DFT results

With r2SCAN, we obtain for TaAgAl (P21/m, no. 11) a real part of the relative permittivity at 633 nm of 8.0 and an imaginary permittivity ε″ at 633 nm of 23. Calculations on CaAuAl6 (P4/mmm, no. 123) with r2SCAN yield a real part of the relative permittivity at 633 nm of 8.4 and an imaginary permittivity ε″ at 633 nm of 24. Calculations on Pd16S7 (I-43m, no. 217) with r2SCAN yield a real part of the relative permittivity at 633 nm of 1.2 and an imaginary permittivity ε″ at 633 nm of 13. Calculations on Pd4CuAgAu2 (P4/mmm, no. 123) with r2SCAN yield a real part of the relative permittivity at 633 nm of -8.1 and an imaginary permittivity ε″ at 633 nm of 17. Calculations on SrPdAu (C2/m) with r2SCAN yield a real part of the relative permittivity at 633 nm of 2.2 and an imaginary permittivity ε″ at 633 nm of 14. Calculations on CuAl (P6/mmm, no. 191) with r2SCAN yield a real part of the relative permittivity at 633 nm of -9.4 and an imaginary permittivity ε″ at 633 nm of 13. With r2SCAN, we obtain for LaNi (Pnma, no. 62) a real part of the relative permittivity at 633 nm of -2.2 and an imaginary permittivity ε″ at 633 nm of 26. With r2SCAN, we obtain for CoGa3 (P42/mnm, no. 136) a real part of the relative permittivity at 633 nm of 17 and an imaginary permittivity ε″ at 633 nm of 16. With r2SCAN, we obtain for PuRu3B2 (P6/mmm, no. 191) a real part of the relative permittivity at 633 nm of -2.2 and an imaginary permittivity ε″ at 633 nm of 20. With r2SCAN, we obtain for Ca3YAl8 (R3m, no. 160) a real part of the relative permittivity at 633 nm of -0.41 and an imaginary permittivity ε″ at 633 nm of 20. With r2SCAN, we obtain for VZnGa (P4/nmm, no. 129) a real part of the relative permittivity at 633 nm of 7.2 and an imaginary permittivity ε″ at 633 nm of 34. With r2SCAN, we obtain for Y2Au3Ga4Al (P-4m2, no. 115) a real part of the relative permittivity at 633 nm of -0.97 and an imaginary permittivity ε″ at 633 nm of 20. With r2SCAN, we obtain for LaCuP2 (P4/nmm, no. 129) a real part of the relative permittivity at 633 nm of 5.4 and an imaginary permittivity ε″ at 633 nm of 9.3. With r2SCAN, we obtain for Ca2LaIn3 (Cmmm, no. 65) a real part of the relative permittivity at 633 nm of -6.8 and an imaginary permittivity ε″ at 633 nm of 21. With r²SCAN+rVV10, we obtain for LaY2As3 (P-3m1, no. 164) a real part of the relative permittivity at 633 nm of 8.4 and an imaginary permittivity ε″ at 633 nm of 9.7. With r2SCAN, we obtain for TiRh4Zn3 (P4/mmm, no. 123) a real part of the relative permittivity at 633 nm of 7.2 and an imaginary permittivity ε″ at 633 nm of 25. With r2SCAN, we obtain for BaIrAgGa2 (P4/mmm) a real part of the relative permittivity at 633 nm of 12 and an imaginary permittivity ε″ at 633 nm of 9.3. Calculations on Cs2PbAs2S6 (P-3m1, no. 164) with r²SCAN+rVV10 yield a real part of the relative permittivity at 633 nm of 4.7 and an imaginary permittivity ε″ at 633 nm of 4.3. Calculations on Mg2Pd5As2 (P4/mmm, no. 123) with r2SCAN yield a real part of the relative permittivity at 633 nm of -11 and an imaginary permittivity ε″ at 633 nm of 18. With r2SCAN, we obtain for ScZr2Ga6 (P6/mmm, no. 191) a real part of the relative permittivity at 633 nm of 6.0 and an imaginary permittivity ε″ at 633 nm of 22. Calculations on Zr2Ir2Al (Immm, no. 71) with r2SCAN yield a real part of the relative permittivity at 633 nm of 0.03 and an imaginary permittivity ε″ at 633 nm of 12. With r2SCAN, we obtain for CaRh2Ga5 (Immm, no. 71) a real part of the relative permittivity at 633 nm of -5.8 and an imaginary permittivity ε″ at 633 nm of 21. Calculations on Sr2PdAs2 (C2/m, no. 12) with r²SCAN+rVV10 yield a real part of the relative permittivity at 633 nm of 10 and an imaginary permittivity ε″ at 633 nm of 9.3. Calculations on CaIn3Sn2 (Cmmm, no. 65) with r2SCAN yield a real part of the relative permittivity at 633 nm of -33 and an imaginary permittivity ε″ at 633 nm of 21.